Q: What does DFT-HSE06 give for the (010) surface of Au4GeBi2 (P21/m) (9.2 Å film)?
A: The average DOS within approximately ±0.2 eV of the Fermi level is 0.311 states/eV per atom.

Task: estimate the r²SCAN+rVV10 result for Sn$_4$In$_2$NiSc$_2$ (Cmmm).
Answer: average DOS within approximately ±0.2 eV of the Fermi level 0.503 states/eV per atom

Task: estimate the DFT-HSE06 result for the (110) facet of InCuAgHf (F-43m) (t$_{film}$ = 11.5 Å) (remark: doubtful).
Answer: average DOS within approximately ±0.2 eV of the Fermi level 0.385 states/eV per atom

Task: estimate the DFT-HSE06 result for the (100) facet of W$_2$Nb$_5$ (I4/mmm) (t$_{film}$ = 8.0 Å).
Answer: average DOS within approximately ±0.2 eV of the Fermi level 0.677 states/eV per atom

Q: What does vdW-DF3-opt2 give for the (11-20) surface of LaYZn2In2 (P-3m1) (4.6 Å film)?
A: The average DOS within approximately ±0.2 eV of the Fermi level is 1.032 states/eV per atom.

Task: estimate the DFT-r2SCAN result for the (11-20) facet of AlZn$_4$Pt$_2$Si (P-6m2) (t$_{film}$ = 4.2 Å).
Answer: average DOS within approximately ±0.2 eV of the Fermi level 0.408 states/eV per atom

Task: estimate the DFT-HSE06 result for the (100) surface of LaAu2GaSn (P4/nmm) (6.8 Å film).
Answer: average DOS within approximately ±0.2 eV of the Fermi level 0.508 states/eV per atom

Task: estimate the BEEF-vdW result for the (110) surface of CaLa4Ag5 (P4/mmm) (10.5 Å film).
Answer: average DOS within approximately ±0.2 eV of the Fermi level 1.137 states/eV per atom